First-principles data

transition-state theory on HSE06-D3(BJ)//r²SCAN+rVV10 predicts that the reaction N-H* + HfCp(NMe2)3 → N-Hf(C5H5)(NMe2)2* + HNMe2 (HfCp(NMe2)3 = (cyclopentadienyl)tris(dimethylamido)hafnium) at a full inhibitor layer of butanoic acid (bound by nPrCOOH + NH2* → C4H7O2* + NH3; 4.3 per nm²) on non-crystalline Si3N4 with 4.3 surface NH2 and 4.3 surface NH per square nanometer (1.16 nm² cell, gas at 10 Pa) (remark: not checked against measurements; from a constrained structure, not a true saddle; its edge-sharing tetrahedra may be unusually reactive; one patch of a glass that a learned potential made; the slab has a lower form; with estimated vibrations) has an Arrhenius activation energy for reaction from the adsorbed state (250 °C) of 5.73 eV, a common logarithm of the forward reaction rate coefficient (per second, from the adsorbed state) at 250 °C of -44.2 and a log10 of the reaction probability per impingement at T = 250 °C of -56.1. transition-state theory on r²SCAN+rVV10 gives the reaction O-H* + Ru(dmpd)2 → O-Ru(dmpd)* + Hdmpd (Ru(dmpd)2 = bis(2,4-dimethylpentadienyl)ruthenium) at a full inhibitor layer of bis(dimethylamino)dimethylsilane (bound by SiMe2(NMe2)2 + H* → SiC4H12N* + C2H7N; 2.1 per nm²), less one molecule per cell, on amorphous SiO2 film surface with an areal OH density of 4.1/nm² (1.45 nm² cell, gas at 10 Pa) (remark: not checked against measurements; one patch of a glass that a learned potential made; the reference layer relaxed to a lower form; the slab has a lower form; with estimated vibrations) an Arrhenius activation energy for reaction from the adsorbed state (250 °C) of 1.21 eV, a log10 of the pre-exponential factor for the reaction from the adsorbed state in s⁻¹ at 250 °C of 13.8, a common logarithm of the forward reaction rate coefficient (per second, from the adsorbed state) at 250 °C of 2.2, a base-10 logarithm of the reverse rate coefficient in s⁻¹ at 250 °C of 4.6, an activation energy from the local Arrhenius slope for gaseous product desorption at 250 °C of 1.41 eV and a log10(A_des / s⁻¹) for the gaseous product at 250 °C of 19.7.